Simulation summary

monoclinic Al2As3GaInSb (Cm, no. 8), (010) slab, film 10.4 angstroms in thickness by DFT-r2SCAN => surface energy 0.66 J/m2